Computed values

Crystal & Symmetry & Case & Method & Result \\
\hline
In$_3$AlGaBP$_6$ & Cm, no. 8 & - & DFT (PBEsol) & E$_f$ -0.19 eV per atom \\
B2PSb & R3m & Se substituting for Sb, 1 in 7 & DFT (PBEsol) & calculated maximum gap around the Fermi energy 0.341 eV; calculated ε(lowest unoccupied) − ε(highest occupied) 0.000 eV \\
TaV2N & C2/m & (010) surface, 6.5 Å film & PBEsol+DMFT & maximum long-time d-shell magnetic moment in the paramagnetic phase 0.313 μ_B; maximum instantaneous local moment of a d shell 1.872 μ_B; effective mass enhancement 1.276 \\
CuYCaTe$_3$(010) & P2$_1$/m, no. 11 & thickness t = 6.3 Å & HSE06 hybrid DFT & VBM depth below vacuum 4.58 eV \\